DFT results

Within HSE, an O vacancy near the interface of monoclinic HfO2(001) on amorphous SiO2 (0.5 Å into the monoclinic HfO2 from interface 2, at a site bonded to 2 Hf + 1 Si) (remark: one site in one model; includes a wider rearrangement of the stack; this method missed its lab check; includes rebonding) is found to have a vertical level above valence band of monoclinic HfO2 (charge +2 to +1) of 5.31 eV, a relaxation energy after the vertical transition (charge +2 to +1) of 2.12 eV, a vertical level above valence band of monoclinic HfO2 (charge +1 to +2) of 0.45 eV, a relaxation energy after the vertical transition (charge +1 to +2) of 2.75 eV and a mass-weighted displacement ΔQ between the charge states (+2/+1) of 17.8 amu^½ Å.